compound & symmetry & system & theory & static permittivity \\
\hline
BiTeF & P6$_{3}$mc, hexagonal & - & PBEsol & 32 \\
KMgRhCl6 & P312 & - & r2SCAN & 5 \\
wolframite-type ScTaO4 & P2/c & -2% uniaxial strain along [010] & PBEsol & 24 \\
Mg$_{4}$SSe$_{2}$Te & P-4m2, tetragonal & uniaxially strained by -1.6% along [110] & PBEsol & 7 \\
KLaTe2 & R-3m & - & r2SCAN & 12 \\
CaP$_{2}$N$_{4}$ & Cc, monoclinic & - & PBEsol & 12 \\
Ag$_{2}$B$_{2}$SSe$_{3}$ & C2, monoclinic & - & PBEsol & 11 \\
2H-YCuO$_{2}$ & P6$_{3}$/mmc, hexagonal & uniaxially strained by -1.6% along [0001] & r2SCAN & 10 \\
Sc$_{3}$In$_{2}$GaN$_{6}$ & P3m1, trigonal & - & r2SCAN+D3(BJ) & 12 \\
BaTaNbO$_{6}$ & Cm, monoclinic & uniaxially strained by -0.75% along [001] & r2SCAN & 15 \\
NaCl2F & P4/mmm & - & LDA & 10 \\
Y3TaO7 & C2221 & - & PBEsol & 23 \\
SrCa3TeS3 & Amm2 & - & PBEsol & 14 \\
Lu$_{2}$BiAsO$_{8}$ & C2, monoclinic & (001)-plane biaxial strain: -1.2% & PBEsol & 19 \\
gallium niobate & Cmcm, orthorhombic & - & r2SCAN+D3(BJ) & 10 \\
BaCa3S4 & Cmmm & - & PBEsol & 14 \\